First-principles data

Crystal, Space group, Case, Theory, Remark, Result
MnVO4, Imma, "(112) surface plane, a half-occupied layer of O termination above a half-occupied layer of Mn, a half-occupied layer of O and O, from the bulk band edges", r2SCAN+U, -, electron affinity χ 5.41 eV
LaScSb, I4/mmm, Ni as a dilute alloying solute, r2SCAN+rVV10, it replaces Sb, dissolution energy at saturation 0.88 eV; ΔV on adding the solute -11.2 Å³ per solute atom
HfZr3Ga2, Fmm2, "(001) surface plane, Hf termination above 2 Ga", r2SCAN meta-GGA, -, work function Φ 3.52 eV
KSb, P21/c, "O_Sb defect, Wyckoff position 4e at (0.32, 0.6, 0.29)", r2SCAN+rVV10 with HSE06 band edges, -, free-to-bound emission linewidth at room temperature (electron capture in charge state 0) 0.24 eV
In3AlN4, Cm, "v_In defect, 2a (0.24, 0, 0.91)", HSE06 hybrid DFT, further charges may be stable, trap level E_t − E_v (2+/3+) 0.56 eV; trap depth E_c − E_t (2+/3+) 0.85 eV; trap level E_t − E_v (+/2+) 0.82 eV; trap depth E_c − E_t (+/2+) 0.60 eV; trap level E_t − E_v (0/+) 1.40 eV; trap depth E_c − E_t (0/+) 0.01 eV
B2 YRh, Pm-3m, "(110) surface plane, YRh termination above YRh", r2SCAN meta-GGA, -, specific surface energy 1.41 J m-2
thortveitite-type Y2Si2O7, -, "N_O defect, direct coordinates 0 0 0.5, Wyckoff symbol 2c", r2SCAN with HSE06 band edges, -, trap level E_t − E_v (0/+) 1.42 eV; trap depth E_c − E_t (0/+) 5.17 eV; trap level E_t − E_v (-/0) 2.83 eV; trap depth E_c − E_t (-/0) 3.77 eV
high-temperature clinoenstatite (MgSiO3), C2/c, -, r2SCAN with HSE06 band edges, only lower bounds, p-type limit of E_F − E_V 0.94 eV; n-type Fermi-level limit below the conduction band edge 0.97 eV
bulk 2H-MoS2, P63/mmc, "migration of the vanadium interstitial, q=+2, unpaired electrons: 3", HSE06 hybrid DFT, "r2SCAN's barrier changed by -0.14 eV from the smaller supercell to the larger, so it may not be converged in the cell's size", ΔE_m for migration in the (0 0 1) plane 1.31 eV
theta-Al2O3, C2/m, Ga on Al's site next to Hf on Al's site, HSE06 hybrid DFT, -, E_bind for Fermi energy at the valence band edge (positive if bound) -0.02 eV; E_bind for Fermi energy at mid-gap (positive if bound) -0.02 eV; E_bind for Fermi energy at the conduction band edge (positive if bound) 0.73 eV; E_bind for neutral pair from neutral constituents (positive if bound) 0.06 eV
K3Cu2F7, I4/mmm, "(001) surface plane, F termination above K", r2SCAN meta-GGA, -, work function Φ 3.43 eV
Bi2WO6, C2/m, "(010) surface plane, Bi2WO6 termination above Bi2WO6", r2SCAN meta-GGA, -, half the trace of the surface stress tensor (tensile positive) -0.6 N/m
Mg5Pt4Au, P4/mmm, "(001) surface plane, Au termination above Mg", r2SCAN meta-GGA, -, work function Φ 4.64 eV
Rb2GeS3, C2/m, "(20-1) surface, ending in Rb over S", r2SCAN+rVV10, -, computed E_gap at the surface 2.63 eV
Ba2GaBiP, P21/m, "(001) surface plane, Ba termination above Bi", r2SCAN+rVV10, -, work function Φ 1.94 eV
Bi6ZnO7(PO4)2, C2, "v_O defect, direct coordinates 0.03 0.23 0.16, Wyckoff symbol 4c", HSE06 hybrid DFT, further charges may be stable, trap level E_t − E_v (0/2+) 2.83 eV; trap depth E_c − E_t (0/2+) 1.23 eV
Sr3Al2Sn2, Immm, "v_Sr⁰ defect, Wyckoff position 4j (0.5, 0, 0.18), Sr-rich limit", r2SCAN meta-GGA, -, energy of formation with atoms fixed at their unrelaxed positions 2.44 eV
Y3AgO6, P-1, "(1-10) surface, ending in O over O and O, from the bulk band edges", r2SCAN meta-GGA, -, electron affinity χ 5.02 eV
Ba4LaO5, I4, "(101) surface plane, O termination above Ba and O", r2SCAN meta-GGA, -, work function Φ 2.26 eV
CuMgVO4, Cmcm, Va_Mg defect, r2SCAN with HSE06 band edges, further charges may be stable, number of unpaired electrons in the -1 charge state 1; number of unpaired electrons in the -2 charge state 0.00
BaIn2O4, P21/c, interstitial H, HSE06 hybrid DFT, -, trap level E_t − E_v (0/+) 2.78 eV; trap depth E_c − E_t (0/+) 0.00 eV
La2W2Si2C, C2/m, "(100) surface plane, a half-occupied layer of C termination above La", r2SCAN meta-GGA, -, vertical relaxation of surface carbon (negative towards the centre of the slab) -0.52 Å
LaSc0.5Pd0.5O3, Pnma, disordered solid solution, r2SCAN meta-GGA, -, mixing energy per atom (ΔE_mix) 5.7 meV atom⁻¹; Ω (regular solution model) 0.114 eV per shared site; spin magnetisation per atom 0.05 μ_B/atom; calculated density 6.62 g/cm3; volume in excess of the Vegard's law prediction 0.1 %
TlCd(NO2)3, R3, "Tl_i defect, assuming phase equilibrium with the bulk decomposition products", r2SCAN with HSE06 band edges, -, formation energy (E_F = E_g/2) 2.86 eV